SevenNet-0 (machine-learned potential) run on tetragonal hafnium zirconium niobium oxide HfZr2NbO8 (space group P-4m2) finished: formation energy from the elements = -3.1 eV/atom
optB86b-vdW run on Ir4GeSi (space group R-3m) finished: formation energy from the elements = -0.2 eV/atom
PBE+D4 run on hexagonal gallium sulfide GaS (space group P63mc) (remark: doubtful: it includes the strain energy of another functional's geometry) finished: formation energy from the elements = -0.8 eV/atom [observed: GaS (hexagonal, P63/mmc): formation enthalpy = -209.2 kJ/mol (298 K)]
SevenNet-l3i5+D3(BJ) (machine-learned potential) run on rhombohedral As2Te2S (space group R3m) finished: formation energy from the elements = -0.1 eV/atom
PW91 run on rhombohedral lead iron titanium oxide PbFe2TiO6 (space group R3) (remark: doubtful: it includes the strain energy of another functional's geometry) finished: formation energy from the elements = -1.8 eV/atom
DFT-PBE run on orthorhombic As2SiO5 (space group Cmc21) finished: formation energy from the elements = -1.7 eV/atom
DFT-PBE run on CdTl2SnSb4 (space group Cm) (remark: doubtful: it includes the strain energy of another functional's geometry) finished: formation energy from the elements = 0.1 eV/atom
DFT-PBE run on hexagonal FeGe (space group P6/mmm), magnetic ordering: ferromagnetic finished: formation energy from the elements = -0.1 eV/atom
DFT-PBEsol run on ReGe2 (space group I4/mmm) finished: formation energy from the elements = 0.1 eV/atom [observed: ReGe2 (phase not stated): formation enthalpy = -8.37 kJ/mol (vapor-tension measurements)]
MACE-MPA-0 (machine-learned potential) run on rhombohedral Mg2ZrSiO6 (space group R3) finished: formation energy from the elements = -3.0 eV/atom
PBE+U run on Fe3SeO6 (space group P-1) finished: formation energy from the elements = -1.4 eV/atom
DFT-PBE run on monoclinic magnesium cadmium zinc sulfide Mg3CdZn2S6 (space group Pm) finished: formation energy from the elements = -1.1 eV/atom
DFT (LDA) run on monoclinic zirconium tungsten titanium silicide Zr2WTiSi4 (space group Pm) finished: formation energy from the elements = -0.7 eV/atom
DFT (LDA) run on hexagonal cobalt silicide CoSi2 (space group P6/mmm) (remark: doubtful: it includes the strain energy of another functional's geometry) finished: formation energy from the elements = 0.3 eV/atom [observed: CoSi2 (Fm-3m): formation enthalpy = -24.6 kcal/mol, or -0.356 eV/atom (298 K)]
DFT-PBEsol run on rhombohedral TiNbCGe (space group R3m) finished: formation energy from the elements = -0.7 eV/atom
DFT (LDA) run on trigonal Ge2Ga2Te5 (space group P-3m1) finished: formation energy from the elements = -0.1 eV/atom
DFT (LDA) run on tetragonal intermetallic TaW2 (space group I4/mmm) finished: formation energy from the elements = -0.1 eV/atom
LAK run on cubic Ge2ZrTiO6 (space group Fm-3m) finished: formation energy from the elements = -2.2 eV/atom
vdW-DF-C09 run on cubic barium thallium rhenium oxide Ba2TlReO6 (space group Fm-3m) (remark: doubtful: it includes the strain energy of another functional's geometry) finished: formation energy from the elements = -2.3 eV/atom
PET-MAD-S 1.6 (machine-learned potential) run on In4AsSb3 (space group P3m1) finished: formation energy from the elements = -0.2 eV/atom
rVV10 run on trigonal tungsten tin telluride WSnTe4 (space group P3m1) finished: formation energy from the elements = 0.2 eV/atom
DFT-PBE run on orthorhombic intermetallic Pr11Ni4In9 (space group Cmmm) finished: formation energy from the elements = -0.5 eV/atom
DFT-PBE run on SrIn2SbP (space group P63mc) finished: formation energy from the elements = -0.5 eV/atom
DFT-PBEsol run on tetragonal TaGeSi (space group P4mm) finished: formation energy from the elements = -0.4 eV/atom